tetragonal YCu3Ge (space group P4mm, no. 99) was studied in PBEsol, where its bulk modulus K equals 115 GPa.
Within PET-OMat-S (machine-learned potential), Co4Ti3Mn (space group Im-3m) is found to have a bulk modulus K of 150 GPa.
Within PET-OMat-S (machine-learned potential), tetragonal NaBeAs (space group P4/nmm, no. 129) is found to have a bulk modulus K of 44 GPa.
Hf2ZrTiN4 (space group P4mm) was studied in PET-OMat-S (machine-learned potential), where its bulk modulus K equals 248 GPa.
Within PBEsol, hexagonal TaNb2C3 (space group P-62c, no. 190) is found to have a bulk modulus K of 269 GPa.
Within PBEsol, Ni6GeSi2 (space group P-62m) is found to have a bulk modulus K of 208 GPa.
Within SevenNet-0+D3(BJ) (machine-learned potential), LiAl2NbO6 (space group R3) is found to have a bulk modulus K of 149 GPa.
delafossite AgAlO2 (space group R-3m) was studied in PET-OMAD-S (machine-learned potential), where its bulk modulus K equals 165 GPa.